First-principles data

Calculations on Ga7P4As3 (#160) with GFN1-xTB (tight binding) yield a volume per atom of 23.1 Å3/atom.